Computed values

[harmonic transition-state theory on optB88-vdW//rev-vdW-DF2] the reaction SiCH3* → CH3* + Si* on Mo(110) precovered with 12.5 C per nm², 1.12 nm² cell (remark: the same calculation in rev-vdW-DF2 missed its lab check on clean surfaces' barriers; the surface itself rearranges; the layer rearranges into a lower form than its reference; an adsorbed state may be short-lived; the layer has a lower arrangement that the search missed; the barrier may be too high, as the path starts above the reactants' lowest state; counts from the reactant's rearranged layer; the top may be too high, as its layer is in a higher form than the reactant's; may include a further rebuilding of the surface; the barrier may be too low, as DFT didn't follow the whole path): log10 of the backward rate constant in s⁻¹ (300 °C, per site at unit coverages) = -7.9